First-principles data

Task: estimate the spin-polarized r²SCAN+rVV10 on geometries relaxed without spin result for ferroelectric orthorhombic (Pca2_1) Hf0.5Zr0.5O2(001) sandwiched between RuAl(110) electrodes under short-circuit conditions (8 cation planes thick, ordered alloy, CsCl-type RuAl strained to fit the film, abrupt single-domain model, polarization counted from cubic fluorite, polarized from bottom to top, with one O moved from the film's outermost layer into the electrode at the top interface, one per 79 Å², neutral cell) (remark: not checked against measurements; an unfinished lab check has two electrodes in the wrong order).
Answer: energy to move that O into the electrode 2.33 eV

Q: What does one-shot HSE06 on r²SCAN+rVV10 orbitals and geometries give for a free-standing (001) film of 3 cation layers cut from polar orthorhombic (Pca21) ZrO2 (polar axis c, 1×2 cell, with 1 × (O²⁻ added on the positive face and O²⁻ taken off on the negative face) per 53 Å² cell) (remark: this method missed its lab check; it may have no barrier to the lower form; only metastable; the k-mesh can miss a band edge)?
A: The ionisation energy (from the bulk band edge, polarization's positive face) is 9.07 eV and the ionisation energy (from the bulk band edge, polarization's negative face) is 8.38 eV.

Task: estimate the HSE06 hybrid DFT result for Mo on Al's site in wurtzite AlN (P63mc) (charge +1, 2 unpaired electrons).
Answer: on-site force constant of Mo (softest direction) 15.9 eV/Å², on-site force constant of Mo (intermediate direction) 30.3 eV/Å² and on-site force constant of Mo (stiffest direction) 30.3 eV/Å²

Q: What does r²SCAN+rVV10 give for Co_6/ML-MoSe2 (ML = monolayer) (no chemical reaction with the support) (remark: this method missed its lab check; the flat form isn't level)?
A: The energy of the heaped or upright form less the flat-lying form is -0.75 eV.

Task: estimate the r2SCAN meta-GGA result for an O atom (bonded to 2 In and 2 Zn; 3.74 Å from the defect) at an O vacancy holding two H (charge +2; as one H on metal and a hydroxyl; the missing O was bonded to 4 In; nearest metals In at 2.3 Å, In at 2.3 Å, In at 2.3 Å, In at 2.6 Å and Ga at 3.6 Å) in a-InGaZnO4 at a low density of 5.53 g/cm³ (remark: not checked against measurements; a learned potential made the glass; without the cell's charged background, about 0.2 eV higher per unit of positive charge; with the core hole its sign may differ).
Answer: initial-state O 1s binding-energy shift (relative to its element's mean in the defect-free film) 0.67 eV and initial-state O 1s binding-energy shift (relative to the same atom without the defect) 0.25 eV

Task: estimate the LAK on r²SCAN geometries result for an O atom (bonded to 3 In and 1 Ga; 2.61 Å from the defect) at interstitial H (charge -1; as H on metal; nearest metals In at 1.8 Å, In at 1.9 Å, Ga at 2.8 Å, In at 3.4 Å and Ga at 3.5 Å) in amorphous oxide with a metal composition of In:Ga:Zn = 2:1:1 (remark: such values missed their lab check; a learned potential made the glass; usually not the lowest form at this charge; the sign means little, as η is near 1).
Answer: quadrupole coupling C_Q of ¹⁷O 1.64 MHz

Task: estimate the rev-vdW-DF2 result for the Ir adatom on I-precovered Ir(111) (3.9 I/nm²) (1.03 nm² of surface per periodic cell) (remark: this method missed its lab check on clean surfaces).
Answer: formation energy (against Ir(s)) 1.55 eV and change in adsorption energy from the clean surface (positive if weaker) -0.28 eV

Task: estimate the PBEsol on HSE06 geometries result for an Ir_{Si} center in quartz (SiO2) (No. 154) (charge +2, spin 1/2, about C2 symmetry, nucleus: Si with 4 O at 1.58 to 1.74 Å, 3.2 Å from the atom with the most spin, mean of 2 alike) (remark: the isotropic part lacks core polarization).
Answer: isotropic ²⁹Si hyperfine coupling a -5.81 MHz and axial ²⁹Si hyperfine coupling b (A∥ = a + 2b) -1.03 MHz